First-principles data

- CdFePBr, ultrathin sheet: GGA-PBE (remark: not the ground state) E_vac − EF 5.30 eV
- BiSi2NbO8 in I-4m2, +0.75% strain applied along the [001] axis: GGA-PBEsol mh* (harmonic average over directions) 0.534 m_e, ΔE vs. the undeformed cell 0.727 meV/atom, axial stress under uniaxial loading (tensile positive) 2.632 GPa
- ordered CdS0.5Se0.5 in R3m: vdW-DF calculated bandgap 0.56 eV
- ordered W0.25Mo0.75S2 in Pmm2, (010) in-plane biaxial strain of +2%, no out-of-plane cell relaxation: GFN1-xTB (tight binding) (remark: doubtful: it relaxed to a cell whose proportions differ from the given one's by over 8%) ΔE vs. the undeformed cell 8.619 meV/atom, average in-plane stress (tensile positive) 3.785 GPa
- Ba2TiSnO6 in Pmm2, uniaxial strain ∥ [001]: +1.5%, transverse dimensions constant: GGA-PBE mean NN distance 2.157 Å, smallest first-neighbour distance of oxygen 1.815 Å, longest O–X distance (X = first-shell neighbor) 2.131 Å
- ScSb3Se2Te4 in Pm: GGA-PBE (remark: doubtful: it includes the strain energy of another functional's geometry) ΔHf -0.45 eV atom⁻¹
- Ru2GeSi in P21/m: GGA-PBE near-Fermi-level density of states (DOS, window half-width ≈ 0.2 eV) 0.684 states/eV per atom
- Ga3P2As in P3m1: HSE calculated lowest direct bandgap 2.034 eV
- CuNbO3 in R-3c, -3.6% strain applied along the [1-100] axis: LDA cell length a 5.000 Å, c 14.28 Å, ρ 6.413 g cm⁻³, mean NN distance 1.927 Å, smallest first-neighbour distance of oxygen 1.904 Å, longest O–X distance (X = first-shell neighbor) 1.996 Å
- RbCrOF3 in Pbam: PBE+U ΔHf -2.64 eV atom⁻¹
- InGa2AlSe6 in R3: RPBE calculated bandgap 0.00 eV
- Ti3AlC in Pm-3m, at 4 GPa: GGA-PBE atomic volume 14.3 Å³/atom